Calculated properties

Compound & Symmetry & System & Functional & Remark & Result \\
\hline
ZrSi2 & Cmcm, No. 63 & (010) facet, outer planes as cut: Si/Si/Zr/Si2 at depths of 0.0/1.6/2.3/4.5 Å, axes: 3.7 × 14.8 × 3.7 Å & r²SCAN+rVV10//rev-vdW-DF2 & not checked against measurements & surface energy (at mid-range chemical potentials) 2.24 J/m² \\
deposition of molybdenum on Mo(110) by thermal ALD cycles of MoO2Br2/AlH3(N(CH3)3) & - & doses: 10 Pa for 2 s then 100 Pa for 10 s, with 5 s purges & a mean-field microkinetic model on optB88-vdW//rev-vdW-DF2 (worse than guessing on published processes) & this model missed its lab check; saturation is unsure, as dense layers rebuild the surface; the cycles deposit an excess of the co-reactant's metal, with solid Al2O3 favoured; the co-reactant alone keeps depositing its own metal & net Mo growth per cycle (100 °C) 0.00 atoms/nm²; net Mo growth per cycle (200 °C) 0.00 atoms/nm²; net Mo growth per cycle (300 °C) 0.00 atoms/nm²; net Mo growth per cycle (400 °C) 0.00 atoms/nm² \\
gas-phase dissociative ionization e⁻ + SeEtCl → SeEt + Cl⁺ + 2 e⁻ & - & - & PBE0-D3(BJ)//ωB97X-D3(BJ) & not checked against measurements & thermochemical threshold energy at 0 K 15.69 eV \\
initially bare Ge(100), with buckled dimers (p(2×2)), after adsorbing 1.6 Cl per nm² & - & reaction 1/2 Cl2(g) → Cl(surface), 1.28 nm² cell & HSE06//r²SCAN+rVV10 & r2SCAN+rVV10 missed its lab check on metals & mean reaction energy (from zero up to this coverage) -2.10 eV \\
gas-phase reaction SiF3(NiPr2) → SiHF3 + iPrN=CMe2 & - & - & ωB97M(2)//PBE0-D3(BJ) & not checked against measurements & reaction enthalpy at 298 K 141.6 kJ/mol \\
amorphous Si3N4 with 4.3 NH2 and 4.3 NH per nm² & - & reaction N-H* + HfCp2Cl2 → N-Hf(C5H5)2Cl* + HCl (HfCp2Cl2 = dichlorobis(cyclopentadienyl)hafnium), 1.16 nm² cell, gas at 10 Pa & transition-state theory on r²SCAN+rVV10 & this method missed its lab check on sticking probabilities; its edge-sharing tetrahedra may be unusually reactive; one patch of a glass that a learned potential made; the adsorbed by-product has given its proton to another atom; the slab has a lower form & log10 of the reverse rate constant in s⁻¹ (250 °C) 6.0 \\
isolated Pb atom on defective free-standing ML 1H-TaS2 (one V_S, upper S sublayer) & - & - & RPBE on rev-vdW-DF2 geometries & the same calculation in r2SCAN+rVV10 missed its lab check & binding energy (at its deepest site, against the free atom, positive if bound) 2.77 eV; energy relative to the free atom (at the transition state for passing through) 3.14 eV; energy relative to an adatom on the pristine sheet (at its deepest site) 0.23 eV; energy relative to an adatom on the pristine sheet (at the transition state for passing through) 6.13 eV \\
tetragonal PbTiO3 & P4mm, No. 99 & substitutional Mo impurity at the Ti site, best-case growth conditions for incorporation, μ_Mo = -1.07 eV and μ_Ti = -4.66 eV with the elemental standard states as zero & r²SCAN with HSE06 band edges & not checked against measurements & formation energy with Fermi level at valence band top (charge +2) -3.00 eV; formation energy with Fermi level at valence band top (charge +1) -1.29 eV; formation energy with Fermi level at valence band top (charge 0) 1.10 eV; formation energy with Fermi level in mid gap 0.06 eV \\
TiN(111), with a full layer of NH in the places of the next N versus amorphous SiO2 with 4.1 OH per nm² & - & initial uptake of RuO4 with no inhibitor, gas-phase precursor at a pressure of 10 Pa & transition-state theory on rev-vdW-DF2//r²SCAN+rVV10 (no better than guessing on published processes) & this method missed its lab check on sticking probabilities; first steps on ideal surfaces, not a film's selectivity; one patch of a glass that a learned potential made; the limits are for a further step that takes 1 s or no time; the slab has a lower form; this approach missed its lab check on selectivity; uptake on NH-covered TiN may be too high & lower limit of log10 of the uptake rate on NH-covered TiN over that on SiO2 (150 °C) 12.2; lower limit of log10 of the uptake rate on NH-covered TiN over that on SiO2 (250 °C) 10.7; lower limit of log10 of the uptake rate on NH-covered TiN over that on SiO2 (350 °C) 9.4; upper limit of log10 of the uptake rate on NH-covered TiN over that on SiO2 (150 °C) 24.7; upper limit of log10 of the uptake rate on NH-covered TiN over that on SiO2 (250 °C) 23.1; upper limit of log10 of the uptake rate on NH-covered TiN over that on SiO2 (350 °C) 21.7 \\
alpha-quartz SiO2 & - & substitutional C impurity at the Si site next to the Cu interstitial, charge +1, C2 symmetry, local vibrational mode: the highest of 4 & r2SCAN meta-GGA & its lab check passed, but had no case like this; the structure may be metastable in r2SCAN; may lie within the host's longitudinal optical band & harmonic wavenumber 1240 cm-1 \\
Ru & P63/mmc, No. 194 & Ru vacancy pair & GGA-PBEsol & the same calculation in r2SCAN missed its lab check on diffusion in compounds, but not in pure metals & formation energy 5.91 eV \\
amorphous In2O3 & - & O atom (bonded to 3 In; 2.65 Å from the defect) at interstitial H (charge -1; as H on metal; nearest metals In at 1.9 Å, In at 2.0 Å, In at 2.9 Å, In at 3.1 Å and In at 3.1 Å) & r2SCAN meta-GGA & such values missed their lab check; a learned potential made the glass; usually not the lowest form at this charge & quadrupole coupling C_Q of ¹⁷O 4.63 MHz; field-gradient asymmetry η 0.18 \\
gas-phase dissociation Si(NEt2)(OMe)3 → Si(NEt2)(OMe)2 + OCH3 & - & - & ωB97M-V//ωB97X-D3(BJ) & not checked against measurements & bond dissociation energy at 0 K 5.30 eV \\
interstitial O in a non-crystalline In-Ga-Zn mixed oxide (In:Ga:Zn = 3:1:1 by moles of metal) & - & - & HSE06 (relaxed in HSE06) & a learned potential made the glass; not checked against measurements, and a related check on crystals missed & standard deviation over sites of the transition level (0/-2) 0.25 eV; standard deviation over sites of the transition level (0/-1) 0.35 eV; standard deviation over sites of the transition level (-1/-2) 0.28 eV; standard deviation over sites of the transition level above valence band (0/-2) 0.23 eV; standard deviation over sites of the transition level above valence band (0/-1) 0.35 eV; standard deviation over sites of the transition level above valence band (-1/-2) 0.25 eV \\
Zn-site-doped ZnO (P63mc, [Si]/([Si]+[Zn]) = 6.25%, N_Si = 2.6×10²¹ cm⁻³) & - & periodic charge-neutral doping, pristine r2SCAN lattice constants & r2SCAN meta-GGA & the same calculation in HSE06 missed its lab check & change from spin-orbit coupling in the optical effective mass (undoped host with as many electrons in rigid bands) 0.0 % \\
the reaction AlH(Cp)* → Al(Cp)* + H* on Al-terminated θ-CuAl2(001) & - & - & harmonic transition-state theory on rev-vdW-DF2 & this method missed its lab check on barriers & log10 of the forward rate constant in s⁻¹ (200 °C) 9.9; log10 of the forward rate constant in s⁻¹ (300 °C) 10.4; log10 of the forward rate constant in s⁻¹ (400 °C) 10.8; log10 of the backward rate constant in s⁻¹ (300 °C, per site at unit coverages) 12.0 \\